isolated neutral Mn–Os atom pair, lowest-energy electronic solution found, interaction potential in units of the bare nucleus–nucleus Coulomb energy
functional: scalar-relativistic r2SCAN
remark: not checked against measurements
screening function Φ(R = 0.7 Å): 0.0179
screening function Φ(R = 0.8 Å): 0.0114
screening function Φ(R = 0.9 Å): 0.00735

isolated neutral Ti–Te atom pair, lowest-energy electronic solution found, interaction potential in units of the bare nucleus–nucleus Coulomb energy
functional: scalar-relativistic r2SCAN
remark: not checked against measurements; r2SCAN's free Ti atom has a configuration that isn't the lowest in CCSD(T)
screening function Φ(R = 1.6 Å): 0.00135
screening function Φ(R = 1.8 Å): 0.000402
screening function Φ(R = 2 Å): -0.000137
screening function Φ(R = 2.2 Å): -0.000418